r²SCAN, from the Fermi surface gives Ir2Al3 [P-4c2] an average Drude plasma frequency of 3.55 eV. r²SCAN, from the Fermi surface gives Sn2OF5 [#5] an average Drude plasma frequency of 3.37 eV.